Simulation summary

Compound, Symmetry, System, Functional, Remark, Result
Rh(CH₂CHCH₂)(CO)₂* + O* → Rh(CH₂CHCH)(CO)₂* + OH* over Rh(211) at an O precoverage of 7.5 per nm², -, 1.07 nm² cell, rev-vdW-DF2, "this method missed its lab check on clean surfaces' barriers; the layer rearranges into a higher form than its reference, and a lower one may exist", E_act vs. separately adsorbed reactants 1.07 eV
amorphous indium gallium zinc oxide with an atomic ratio of In:Ga:Zn = 3:1:1, -, "O atom (bonded to 3 In; to 4 In without the defect; 3.92 Å from the defect) at an O vacancy with one H 2.7 Å away (charge -1; as H on metal; the missing O was bonded to 2 In and 1 Ga; the metals nearest to the vacant site are In at 1.5 Å, Ga at 1.7 Å, In at 2.9 Å, Zn at 3.2 Å and In at 3.3 Å)", r²SCAN, "such values missed their lab check; a learned potential made the glass; metals trap two of the electrons, and in HSE06 such forms are almost never as stable as charge +1; includes a lasting rearrangement of the glass", oxygen-17 quadrupolar coupling C_Q 3.64 MHz; electric-field-gradient (EFG) asymmetry η 0.27
amorphous Ga-Zn mixed oxide with a molar Ga-to-Zn ratio of 2:1, -, "Ga atom (bonded to 4 O; 3.94 Å from the defect) at an O vacancy (charge 0; the missing O was bonded to 2 Ga and 1 Zn; nearest metals Ga at 1.4 Å, Ga at 1.7 Å, Zn at 2.1 Å, Ga at 3.5 Å and Ga at 3.8 Å)", LAK on r²SCAN geometries, such values missed their lab check; a learned potential made the glass, ⁷¹Ga quadrupolar coupling constant C_Q 24.6 MHz
amorphous In-Zn mixed oxide with a molar In-to-Zn ratio of 2:1, -, "O atom (bonded to 2 In and 1 Zn; 3.24 Å from the defect) at an O vacancy (charge 0; the missing O was bonded to 4 In; nearest metals In at 1.7 Å, In at 2.4 Å, In at 2.5 Å, In at 2.8 Å and Zn at 3.7 Å)", HSE06 on r²SCAN geometries, such values missed their lab check; a learned potential made the glass; includes a lasting rearrangement of the glass, oxygen-17 quadrupolar coupling C_Q 4.98 MHz
rutile TiO₂ with 3 substitutional B_Ti and 1 interstitial B in 16 formula units, -, "lowest arrangement found, stress-free, space group P1, the ideal rutile cell's axes a ≤ b", PBEsol on r²SCAN+rVV10 geometries, this method missed its lab check; the rutile cell can't hold a distortion that may lower it, aa component of the electronic dielectric tensor 6.13; relative permittivity at optical frequencies for E ∥ b 6.25; clamped-ion dielectric constant in the c direction 6.81
GaAs, -, "Ga–Te complex (GaAs–TeAs), in its lowest form at each charge", HSE, -, "Ω_rel for q = -1 with EF at the valence-band maximum 18.3 Å^3; relaxation volume (charge state -1, electron reservoir at the CBM) -0.5 Å^3; biaxial strain coefficient of the defect formation energy ((001) plane, tensile positive), lowest value over all orientations, charge state -1, Fermi energy at the valence-band edge -96 meV/%; (dE_f/dε_∥)_max over orientations, (001) biaxial strain, tension positive, q = -1, EF = E_VBM -91 meV/%; strain derivative of the defect formation energy for uniaxial stress along [110] (tensile strain positive), charge state -1, EF at the VBM, minimum over defect orientations -47 meV/%; formation energy change per unit tensile strain under [110] uniaxial stress, highest value over orientations, q = -1, EF at the valence band maximum -43 meV/%"
clean amorphous Al₂O₃, -, "surface O atom (bonded to 2 Al, and to Al of the adsorbate; level with the adsorbate-free surface's top heavy atom) beside intact adsorbed AlMe3, coverage 0.90 per nm²", PBEsol ΔSCF on r²SCAN+rVV10 geometries, "its lab check passed, but had no case like this; one small patch, and a learned potential made the glass; at best metastable, as a reacted form is lower", "O 1s core-level binding energy (CLBE, from the surface's pre-adsorption vacuum level, aligned to one measured peak) 536.79 eV; binding energy offset of the oxygen 1s photoemission peak from the substrate's own peak -0.10 eV"
"complex of two neighboring Cl_S defects, one in each S plane, in free-standing single-layer 2H-WS₂", -, -, r²SCAN+rVV10+SOC, such values missed their lab check, E(2+/+) - E_VBM -0.02 eV; E_CBM - E(2+/+) 1.73 eV; position of the +2/+1 defect transition level relative to E_vac -5.74 eV; E(+/0) - E_VBM 0.75 eV; E_CBM - E(+/0) 0.96 eV; position of the +1/0 defect transition level relative to E_vac -4.97 eV
(001)-oriented polar orthorhombic Hf₀.₅Zr₀.₅O₂ (space group Pca2_1) between short-circuited (110)-oriented tungsten electrodes, -, "8 cation planes thick, ordered alloy, bcc W strained to fit the film, abrupt single-domain model, polarization counted from cubic fluorite, with Sr in place of all the outermost cations and 1 O removed for each outermost cation at its top interface, polarized toward the top interface, planes counted from the interface that the polarization points away from", r²SCAN+rVV10, not checked against measurements; the film became distorted at an interface, out-of-plane polar cation–anion displacement δz in cation plane 2 0.32 angstrom; out-of-plane polar cation–anion displacement δz in cation plane 3 0.34 angstrom; out-of-plane polar cation–anion displacement δz in cation plane 4 0.35 angstrom; out-of-plane polar cation–anion displacement δz in cation plane 5 0.35 angstrom; out-of-plane polar cation–anion displacement δz in cation plane 6 0.38 angstrom; out-of-plane polar cation–anion displacement δz in cation plane 7 0.19 angstrom
the reaction Ru(PhEt)(chd)* → Ru(cyclo[C(CHCH3)CHCHCHCHCH])(chd)* + H* on Ru(0001) precovered with 7.5 CO per nm², -, "1.59 nm² cell, PhEt: ethylbenzene, chd: 1,3-cyclohexadiene", harmonic transition-state theory on r²SCAN+rVV10//rev-vdW-DF2, "the same calculation in rev-vdW-DF2 missed its lab check on clean surfaces' barriers; the barrier may be too high, as the path starts above the reactants' lowest state; may be too fast, as any rise to the separated fragments isn't counted", lg(k_fwd/s⁻¹) at 200 °C 8.3; lg(k_fwd/s⁻¹) at 300 °C 9.2; lg(k_fwd/s⁻¹) at 400 °C 9.8
oxygen vacancy in amorphous InGaZnO₄ (cooling rate 270 K/ps), -, 168-atom sample no. 8, HISS + transition-state theory with r²SCAN prefactors, a learned potential made the glass; not checked against measurements; corrected for the glass's own relaxation, "log10 of the diffusion pre-exponential factor D0 in cm²/s, charge state +2, 100 to 400 °C -1.7"
amorphous indium gallium zinc oxide with an atomic ratio of In:Ga:Zn = 5:1:6, -, "O atom (bonded to 1 Ga and 3 Zn; 3.00 Å from the defect) at an O vacancy (charge 0; the missing O was bonded to 2 In and 1 Ga; nearest metals In at 1.6 Å, Ga at 1.7 Å, In at 2.4 Å, Zn at 3.3 Å and In at 3.6 Å)", HSE06 on r²SCAN geometries, "such values missed their lab check; a learned potential made the glass; it may ionize in a larger cell; the sign means little, as η is near 1", oxygen-17 quadrupolar coupling C_Q 2.55 MHz
MgZn7Se8, F-43m, "interstitial N, an ordered alloy", HSE, a lower state may be missing; this method missed its lab check on levels, zero-phonon energy for hole capture at a centre of charge -1 1.68 eV; relaxation energy for hole capture in charge state -1 0.82 eV; avg. phonon energy (h⁺ capture at q = -1) 30 meV; classical hole capture barrier from the configuration coordinate diagram (initial charge -1) 0.23 eV; emission peak energy for radiative hole capture in charge state -1 0.86 eV; emission FWHM at 300 K for hole capture in charge state -1 0.51 eV
(101) face of alpha-cristobalite (SiO₂) bearing 4.9 fluorine atoms per square nanometer, -, "F atom (in CF2; bonded to C; one of 2 alike) of reacted CF2 (turned into CF3 (with F from the slab, on Si)), coverage 0.61 per nm²", PBEsol ΔSCF on r²SCAN+rVV10 geometries, "its lab check passed, but had no case like this; other products may be lower", "F 1s core-level binding energy (CLBE, from the surface's pre-adsorption vacuum level, aligned to one measured peak) 693.64 eV"
a bilayer of PtSSe (Se-Pt-S from the bottom) on HfS2 in AbC AcB stacking, -, "sites lettered from the bottom, anions in capitals, strained to a common lattice", DFT-LDA, not checked against measurements, valence band maximum with respect to the top-surface vacuum level -6.511 eV; E_CBM − E_vac (top side) -6.103 eV
amorphous Ga-Zn mixed oxide with a molar Ga-to-Zn ratio of 1:2, -, "Ga atom (bonded to 4 O; 3.89 Å from the defect) at an O vacancy (charge +2; the missing O was bonded to 1 Ga and 3 Zn; nearest metals Zn at 2.3 Å, Zn at 2.8 Å, Zn at 3.3 Å, Zn at 3.3 Å and Zn at 3.6 Å)", r²SCAN, such values missed their lab check; a learned potential made the glass; includes a lasting rearrangement of the glass, ⁷¹Ga quadrupolar coupling constant C_Q 17.9 MHz; electric-field-gradient (EFG) asymmetry η 0.67
ordered Hf₀.₅Zr₀.₅O₂, No. 7, "C–Ti complex (CO–TiHf), polar orthorhombic phase, Hf and Zr in alternate (001) planes, charge -1, spin 1/2, on the O site with 2 Hf and 1 Zr at a mean 2.11 Å, about C1 symmetry, nucleus: C with 1 Ti at 1.90 Å, 1 Hf at 2.25 Å and 1 Zr at 2.27 Å, part of the defect and with the most spin", r²SCAN on HSE06 geometries, this charge is never the stable one, local spin population from Voronoi analysis 0.668 electrons
Nb2N, P-31m, "Mn migration by the vacancy mechanism, on Nb's site, paired with a vacancy of Nb", PBEsol on r²SCAN geometries, -, local magnetic moment on Mn in the transition state 1.02 μ_B
2H-MoTe₂, No. 194, Ir substitutional on Mo (IrMo), DD-RSH-CAM, -, zero-phonon energy for hole capture at a centre of charge -1 0.74 eV; relaxation energy for hole capture in charge state -1 0.12 eV; avg. phonon energy (h⁺ capture at q = -1) 13 meV; lower bound on the Huang–Rhys factor S for hole capture in charge state -1 8.8; classical hole capture barrier from the configuration coordinate diagram (initial charge -1) 0.84 eV; emission peak energy for radiative hole capture in charge state -1 0.63 eV
clean GaN(11-20) surface, -, "reaction B(C2H5)3(g) → B(C2H5)2* + C2H5* (dissociative adsorption; B(C2H5)2 goes to the N atom and C2H5 to the Ga atom) at two bonded surface atoms (bare Ga and bare N), 1.14 nm² cell", r²SCAN+rVV10, -, saddle-point distance R(B···N) of the bond formed in the reaction 1.56 angstrom; saddle-point distance R(C···Ga) of the bond formed in the reaction 2.14 angstrom; TS bond length of the scissile B-C bond 2.07 angstrom; lower bound on the magnitude of the TS imaginary frequency 323 cm-1
elementary step Si₂H₆* → SiH₃SiH₂* + H* on the Si termination of TaSi₂(10-12) at 6.5 nm⁻² I precoverage, -, 1.53 nm² cell, harmonic transition-state theory on RPBE//rev-vdW-DF2, "the surface itself rearranges; an adsorbed state may be short-lived; the layer rearranges into a higher form than its reference, and a lower one may exist; the search may have missed a lower arrangement of the layer", "log10 of the reverse rate coefficient in s⁻¹ per surface site at 300 °C, for unit coverages of the reacting species 10.3"
amorphous In-Ga-Zn oxide (In:Ga:Zn = 1:3:2), -, "Zn atom (bonded to 4 O; 2.50 Å from the defect) at interstitial H (charge -1; as a hydroxyl; nearest metals Ga at 2.4 Å, Zn at 2.5 Å, In at 2.6 Å, Zn at 2.8 Å and Zn at 2.8 Å)", HSE06 on r²SCAN geometries, "such values missed their lab check; a learned potential made the glass; metals trap two of the electrons, and in HSE06 such forms are almost never as stable as charge +1", ⁶⁷Zn NQCC (C_Q) -29.5 MHz
an extra Mg atom in amorphous La2O3, -, "charge +2, mean over cells", r²SCAN, a learned potential made the glass, "atoms-in-molecules charge of Mg at the migration TS 1.71 e; total spin magnetic moment at the top of the migration barrier 0.0 μ_B; d_min(Mg–X), X = any atom, migration saddle point 1.87 angstrom; transition-state strain energy of the glass matrix for migration 2.88 eV"
COH adsorbed on Ir(100), -, -, rev-vdW-DF2, -, shortest C–Ir bond length between adsorbate and surface 2.16 angstrom; r(C–O) within the adsorbate 1.36 angstrom; r(O–H) within the adsorbate 0.98 angstrom